- Li4GeV2SiO10 in P-4m2: r²SCAN+U mean Bader charge on lithium atoms 0.91 e, mean Bader charge on germanium atoms 2.47 e, mean Bader charge on vanadium atoms 2.15 e, mean Bader charge on silicon atoms 3.31 e, mean Bader charge on oxygen atoms -1.37 e